First-principles data

With DFT (LDA), we obtain for VHfS2Se2 in Cm (remark: doubtful: it includes the strain energy of another functional's geometry) a ΔE_f of -1.10 eV/atom.
Calculations on Zn2AuLa3 in P4/mmm with r2SCAN+SOC (remark: doubtful: it includes the strain energy of another functional's geometry) yield a ΔE_f of -0.51 eV/atom.